DFT-r2SCAN run on Dy2O2Te (I4/mmm) finished: mean Bader basin volume (Dy) = 14.9 Å³, mean Bader basin volume (O) = 12.6 Å³, mean Bader basin volume (Te) = 40.0 Å³
DFT-r2SCAN run on HfSi2Ta2Zr (I4mm, #107) finished: mean Bader basin volume (Hf) = 15.6 Å³, mean Bader basin volume (Zr) = 15.2 Å³, mean Bader basin volume (Ta) = 16.4 Å³, mean Bader basin volume (Si) = 21.9 Å³
r2SCAN+rVV10 run on Br4EuPb (R-3m, #166) finished: mean Bader basin volume (Pb) = 25.5 Å³, mean Bader basin volume (Eu) = 21.3 Å³, mean Bader basin volume (Br) = 40.6 Å³
r2SCAN+rVV10 run on Br5GaIn4 (I4/m, #87) finished: mean Bader basin volume (In) = 31.5 Å³, mean Bader basin volume (Ga) = 23.5 Å³, mean Bader basin volume (Br) = 37.4 Å³
DFT-r2SCAN run on La3Zn22 (I41/amd, #141) finished: mean Bader basin volume (La) = 22.4 Å³, mean Bader basin volume (Zn) = 15.9 Å³
r2SCAN+rVV10 run on MoSeS (P-3m1) finished: mean Bader basin volume (Mo) = 13.1 Å³, mean Bader basin volume (Se) = 23.4 Å³, mean Bader basin volume (S) = 21.6 Å³
DFT-r2SCAN run on Al3Ba3Si2 (Cmcm, #63) finished: mean Bader basin volume (Ba) = 30.3 Å³, mean Bader basin volume (Al) = 24.0 Å³, mean Bader basin volume (Si) = 38.1 Å³
DFT-r2SCAN run on Co3GaSm3 (Cmcm, #63) finished: mean Bader basin volume (Sm) = 20.7 Å³, mean Bader basin volume (Co) = 19.2 Å³, mean Bader basin volume (Ga) = 20.9 Å³
DFT-r2SCAN run on Cr6S8Y (R-3, #148) finished: mean Bader basin volume (Y) = 15.9 Å³, mean Bader basin volume (Cr) = 10.6 Å³, mean Bader basin volume (S) = 23.6 Å³
DFT-r2SCAN run on Ti8Zn (I4/mmm, #139) finished: mean Bader basin volume (Ti) = 16.2 Å³, mean Bader basin volume (Zn) = 22.5 Å³
DFT-r2SCAN run on Ag4Sc3Sn4 (Immm, #71) finished: mean Bader basin volume (Sc) = 13.7 Å³, mean Bader basin volume (Ag) = 21.3 Å³, mean Bader basin volume (Sn) = 28.1 Å³
DFT-r2SCAN run on Mn2Fe (I4/mmm) finished: mean Bader basin volume (Mn) = 12.7 Å³, mean Bader basin volume (Fe) = 13.6 Å³